1. cubic fluoroperovskite BeRbF3: PBE magnetic moment per atom 0.00 μ_B/atom
2. Au2BaSiSe4 (No. 23): r2SCAN+rVV10 magnetic moment per atom 0.00 μ_B/atom
3. Pb3Gd (No. 221): r2SCAN magnetic moment per atom 0.00 μ_B/atom
4. NiGd2Sb2 (No. 186): r2SCAN magnetic moment per atom 0.00 μ_B/atom
5. Ru2LiNaO6 (No. 148): r2SCAN magnetic moment per atom 0.00 μ_B/atom
6. Ta3BN (No. 63): r2SCAN+rVV10 magnetic moment per atom 0.00 μ_B/atom
7. MoCrLi2O4 (No. 166): r2SCAN+U magnetic moment per atom 0.00 μ_B/atom
8. ReZnF6 (No. 148): r2SCAN magnetic moment per atom 0.00 μ_B/atom